Calculated properties

- monoclinic HfO2 in P21/c, Al on Hf's site next to W on Hf's site, charge -1, spin 1, about C1 symmetry, nucleus: Hf with 7 O at 2.04 to 2.25 Å, 3.45 Å from the atom with the most spin: PBEsol on HSE06 geometries (remark: hardly checked against measurements for such a metal; the isotropic part lacks core polarization) ¹⁷⁷Hf Fermi contact hyperfine interaction 8.64 MHz, ¹⁷⁷Hf anisotropic hyperfine parameter b (A∥ = a + 2b) 0.29 MHz
- (2×1)-reconstructed Si(100) surface with each dimer capped by one NH2 and one H and all NH2 on the same side of the row, band of the Si-N stretch of NH2 bonded to Si (4 modes per cell) at the reacting site before the step N-H* + MoO2Cl2 → N-MoO2Cl* + HCl, lateral cell size 1.2 nm²: DFT-PBEsol harmonic band position averaged over modes with intensities as weights 800 cm^-1
- amorphous phase of In-Ga-Zn-O with 1:2:1 cation stoichiometry, In atom (neighbours O at 2.05, 2.18, 2.20, 2.21, 2.21 and 2.49 Å; nearest metal Ga at 3.11 Å; 4.61 Å from the defect) at an O vacancy (charge +1; the missing O was bonded to 3 Ga; nearest metals Ga at 1.8 Å, Ga at 1.9 Å, Ga at 2.2 Å, Zn at 2.8 Å and Ga at 3.5 Å): LAK on r²SCAN geometries (remark: a learned potential made the glass; this form is never the stable one in HSE06) integrated s spin density within the atom's PAW sphere 0.001 electrons, p component of the local spin magnetization in the PAW sphere 0.000 electrons, d-projected spin population within the atomic PAW sphere 0.001 electrons
- α-cristobalite SiO2(101) with 4.9 F per nm², C atom (bonded to 3 H and C; one of 2 alike) of intact adsorbed AlMe2(OiPr), coverage 0.61 per nm²: HSE06 ΔSCF on r²SCAN+rVV10 geometries (remark: its lab check passed, but had no case like this) C 1s binding energy (referenced to the vacuum level of the adsorbate-free surface, calibrated to one measured line) 291.20 eV
- hydroxylated α-Al2O3(0001), with 15.3 bridging OH per nm², band of the Al-O stretch of OH bonded to two Al and Hf (mixed with the Al-O stretch of OH bonded to two Al; one mode per cell) at the reacting site after the step O-H* + O-Hf(OH)3* → (O)2Hf(OH)2* + H2O (earlier: HfCl4 binds at O-H and loses Cl as HCl, then H2O replaces the grafted group's Cl with OH, releasing HCl (three times)), 1.4 nm² cell: r²SCAN+rVV10 (remark: the product may have lower forms) mean bond distance of the stretching bonds 1.839 angstrom, longitudinal interatomic force constant (Cartesian IFC) of the bond 8.8 eV/Å²
- h-BN in P63/mmc, Al on B's site next to B on N's site, at the measured lattice, charge +1, spin 1/2, about Cs symmetry, nucleus: Al with 3 N at 1.77 to 1.99 Å, part of the defect, 2.19 Å from the atom with the most spin: r²SCAN on HSE06 geometries atomic spin population (Voronoi partitioning) 0.124 electrons
- subsurface interstitial S under the Al/Rh-terminated RhAl(110) surface, 1.3 S atoms/nm², most stable site 2.15 to 4.3 Å deep: BEEF-vdW on rescaled rev-vdW-DF2 geometries (remark: the same calculation in rev-vdW-DF2 missed its lab check on pure metals; metastable, as a structure with a displaced host atom lies lower) absorption energy E_abs (S from gaseous H2S minus H2, negative values exothermic) 4.76 eV, ΔE relative to on-surface S 6.14 eV
- clean Si0.75Ge0.25(001)-2×1, strained to the lattice of Si (−1.0%), reaction Ga (adatom) + Si (top layer) → Ga (top layer) + Si (adatom) (an adatom's exchange into the top layer), 2.36 nm² cell: HSE06-D3(BJ)//r²SCAN+rVV10 (remark: not checked against measurements; a bare dimer is flat rather than buckled in some state; one random arrangement of the alloy) activation energy 1.41 eV, reverse reaction barrier 0.82 eV
- 2-atom gold cluster supported on clean CoSi2(111) with Si-Co-Si trilayer termination, before reaction with the surface: RPBE (remark: the same calculation in r2SCAN+rVV10 missed its lab check; the heaped form may be barely stable, or a saddle) energy difference between heaped or upright and flat-lying structures (former minus latter) 1.10 eV
- OH-terminated 4H-SiC(0001), one OH per outermost Si atom, ordered monolayer of the silanetriol C6H8O3Si (O-H* + R-Si(OH)3 → O-Si(OH)2R* + H2O, R = phenyl), molecules packed at 3.49 per nm², 2 to a cell: rev-vdW-DF2 (remark: not checked against measurements; on the hexagonally stacked one of this polytype's two terraces; the silanes aren't cross-linked) reaction energy per molecule relative to the uncoated surface and gas-phase molecules (negative = favorable) -0.59 eV, ΔE_rxn per unit area (vs uncoated surface + gas, negative if exothermic) -2.1 eV/nm²
- gaseous AlF2, name: aluminium difluoride: binary-encounter-Bethe (BEB) theory on G0W0 levels//ωB97X-D3(BJ) (remark: not checked against measurements) electron-impact total ionization cross section (TICS) at 70 eV 4.81 Å², electron-impact total ionization cross section (TICS) at 100 eV 4.94 Å², electron-impact total ionization cross section (TICS) at 200 eV 4.29 Å², electron-impact total ionization cross section (TICS) at 500 eV 2.74 Å², electron-impact total ionization cross section (TICS) at 1000 eV 1.72 Å²
- rutile GeO2, Y_Ge defect, net spin moment: 2 μB for charge +1, 1 μB for charge 0: DD-r²SCAN (remark: such values missed their lab check) vertical photoluminescence energy for electron capture at charge +1 2.70 eV, vertical photoionization energy for hole emission from charge state +1 2.30 eV
- interstitial H near the interface of nitrided SiO2 on Si(110), 5.1 Å into amorphous SiO2 from interface 2, bonded to 1 O at charge +1 and to 1 Si at charge -1, E_F at the Si VBM, H2 molecule reference: HISS (remark: one site in one model; its depth differs with its charge; not checked against measurements) defect formation energy in charge state +1 0.40 eV, defect formation energy in charge state -1 2.41 eV
- tetragonal ZrSiO4 in I41/amd, No. 141, Al_i defect: r²SCAN with HSE06 band edges (remark: a lower state may be missing; an unsure finite-size correction; the host's gap may be too narrow; the carriers probably lie mostly on the host's atoms) (+/3+) CTL above the VBM 4.79 eV, (+/3+) CTL below the CBM 1.66 eV
- Cl-covered In0.5Ga0.5As(110) at a coverage of 2.7 Cl atoms/nm², starting from the clean surface, removal of one surface atom as GaCl3(g), lateral cell area of 1.46 nm²: RPBE//r²SCAN+rVV10 (remark: not checked against measurements; a rebuilt layer, which a real surface needn't reach; an upper bound; the alloy is an ordered stand-in) lowest-energy removal cost among the sites examined, any ligands taken off the surface 1.44 eV
- H-elimination step cyclo[C(CHCH3)CHCHCHCH]* → cyclo[C(CHCH2)CHCHCHCH]* + H* on an Rh(100) slab: optB88-vdW//rev-vdW-DF2 (remark: the same calculation in rev-vdW-DF2 missed its lab check) energy barrier for the surface reaction from the adsorbed initial state 0.49 eV, E_a,app (from the gas-phase reactant) -3.40 eV
- monoclinic ZnGaInO4 in P2/m, No. 10, N_O-N_O pair, Ga and Zn ordered in rows, charge +1, spin 1/2, on the O site with 2 Ga and 2 Zn at a mean 1.99 Å and the O site with 2 Ga and 2 Zn at a mean 1.99 Å, about C2h symmetry, nucleus: O with 1 Zn at 2.01 Å and 3 In at 2.17 to 2.20 Å, 3.44 Å from the atom with the most spin, mean of 4 alike: DFT-HSE06 a_iso(¹⁷O) -2.06 MHz, ¹⁷O dipolar hyperfine coupling T (A∥ = a_iso + 2T) -0.79 MHz, ¹⁷O NQCC -1.10 MHz, asymmetry parameter of the electric-field-gradient (EFG) tensor 0.23, atomic spin population (Voronoi partitioning) 0.004 electrons, integrated p spin density inside the atomic PAW sphere 0.003 electrons
- polar orthorhombic (Pca21) ZrO2 with Er on 6.25% of the cation sites and compensating vacancies on 1.56% of the O sites, lattice-matched to the polar phase's (111) plane under +2% biaxial strain, own minimum-energy orientation, cation disorder from a single Zr30Er2O63 SQS: r²SCAN+rVV10 (remark: not checked against measurements) shortest axis of the pseudocubic unit cell 5.117 angstrom, intermediate pseudocubic lattice parameter 5.142 angstrom, max(a_pc, b_pc, c_pc) 5.319 angstrom
- trigonal Ta2C in P-3m1, No. 164, Zn diffusion by exchange with a vacancy, on the Ta sublattice, in a pair with one Ta vacancy: DFT-r2SCAN (remark: this method missed its lab check) Q at fixed vacancy concentration 2.83 eV
- MgO in Fm-3m, Hg on Mg's site, charge +1, spin 1/2, about D4h symmetry, nucleus: Mg with 6 O at 2.05 to 2.10 Å, 4.26 Å from the atom with the most spin, mean of 4 alike: DD-PBE0 on HSE06 geometries C_Q(²⁵Mg) 0.93 MHz, atomic spin population (Voronoi partitioning) 0.006 electrons
- oxidative addition reaction Ir(Me-amd)(CO)(g) + CH3OH(g) → IrH(Me-amd)(CH3O)(CO)(g), Me-amd: N,N'-dimethylacetamidinate: ωB97X-D3(BJ) net atomic charge of Ir in the product from Hirshfeld population analysis 0.27 e
- neutral Ta–O bond hydrolysis in TaO(OH)2–OTaO(OH)2 (Ta2O5 cluster model) in water, extra explicit H2O: 6, medium: pure water, reaction: hydrolysis: ωB97M-V/C-PCM//B3LYP-D4 (remark: this method missed its lab check; the change with temperature is unreliable; the metal has fewer neighbors than in many solids, so may react far more easily than its film; the metal may hold too few waters; ωB97M-V's barriers on metals are below measured ones; forms with a further bridge, which can be much lower, were left out) log10 of the pseudo-first-order Eyring rate constant per bond in s⁻¹ at 80 °C in pure water -0.1, log10 of the pseudo-first-order Eyring rate constant per bond in s⁻¹ at 160 °C in pure water 2.2
- In monomer at a close-packed step on W(110): transition-state theory on RPBE with r²SCAN+rVV10's prefactor (remark: the same calculation in r2SCAN+rVV10 missed its lab check on barriers) terrace diffusion hop rate per path at 25 °C 3.8e+09 s⁻¹, terrace diffusion hop rate per path at 100 °C 1.4e+10 s⁻¹, terrace diffusion hop rate per path at 250 °C 6e+10 s⁻¹
- In monomer on Ta(110): r²SCAN+rVV10 d(ad–Ta), shortest, most stable site 2.83 angstrom, height above the topmost atom of the clean surface at the most stable adsorption site 2.23 angstrom, net Bader charge at the lowest-energy adsorption site -0.12 e, adatom local spin magnetic moment, magnitude, by Hirshfeld analysis at the energetically most favorable site 0.00 μB
- Si2H6* decomposition to 2 SiH3* over silicon-terminated HfSi(210) (axis convention b < c < a): optB88-vdW//rev-vdW-DF2 (remark: the same calculation in rev-vdW-DF2 missed its lab check; an adsorbate has partly split) energy barrier for the surface reaction from the adsorbed initial state 0.57 eV
- cubic Ag in Fm-3m, No. 225, N trapped at a vacancy: DFT-r2SCAN (remark: not checked against measurements; a site further from the vacancy may bind it more) common logarithm of the vacancy content per matrix atom that puts half of the N in N–vacancy complexes at 100 °C -2.2, common logarithm of the vacancy content per matrix atom that puts half of the N in N–vacancy complexes at 400 °C -1.6, common logarithm of the vacancy content per matrix atom that puts half of the N in N–vacancy complexes at 800 °C -1.4
- YF3 (010) surface, reaction YI* + F* + HI(g) → YI2* + HF(g) at a top Y atom (originally bonded to 8 F), lateral cell area of 1.66 nm²: ωB97M-V//r²SCAN+rVV10 (remark: not checked against measurements) reaction energy of the ligand uptake step 0.12 eV
- added Hf atom in a-Cu50Ta50, starting positions at the largest voids, after relaxation, mean over sites: DFT-r2SCAN (remark: not checked against measurements; a learned potential made the glass; some hops end in hardly any well) transition-state solution energy for the easiest hop, relative to bulk hafnium 1.83 eV
- O atom adsorbed on Mo(321) at a (CH3)3CN precoverage of 3.0 nm⁻², simulation cell of 1.67 nm² in the surface plane: rev-vdW-DF2 (remark: the layer has a lower arrangement that the search missed; the search may have missed a lower arrangement of the layer) q_ads (Bader) -1.09 e, work function shift upon adsorption -0.05 eV, largest harmonic frequency of the adsorbed species 521 cm^-1
- fluorinated bixbyite In2O3(111) surface (3.4 bridging F/nm²), F atom (bonded to 3 In of the surface) of reacted MoF6 (split into F5MoO (with O from the slab, on In) and F (on In)), 0.56 nm⁻² coverage: HSE06 ΔSCF on r²SCAN+rVV10 geometries (remark: not checked against measurements; other products may be lower) chemical shift ΔE_b of the fluorine 1s binding energy relative to fluorine bonded to molybdenum in MoF6 vapour -3.07 eV
- amorphous In-Ga-O with In:Ga = 3:1, random atom, no defects introduced: HSE06 ΔSCF on r²SCAN geometries (remark: not checked against measurements; a learned potential made the glass) mean Ga 2p core-level binding-energy shift over 16 sites (relative to the Ga mean in the defect-free film) -0.06 eV, Ga 2p binding energy minus its mean over Ga atoms in the defect-free film, lowest of 16 sites -0.38 eV, Ga 2p core-level shift (CLS) from the mean Ga 2p BE of the defect-free film, maximum across 16 sites 0.31 eV, intersite spread in the chemical shift of the Ga 2p photoelectron binding energy (1σ, 16 sites) 0.23 eV, mean Ga 2p core-level binding-energy shift over the 9 sites bonded to 4 O (relative to the Ga mean in the defect-free film) -0.05 eV, mean Ga 2p core-level binding-energy shift over the 6 sites bonded to 5 O (relative to the Ga mean in the defect-free film) -0.07 eV
- excess Ti atom dissolved in fluorosilicate glass (SiOF) at 7% F, charge state +1, E_F at midgap, averaged over the lowest-energy site of each cell: r²SCAN+rVV10 on r²SCAN geometries (remark: not checked against measurements; the glass is a bond-switching model) E_sol vs. bulk Ti 1.09 eV, E_sol (ref. free Ti atom) -3.78 eV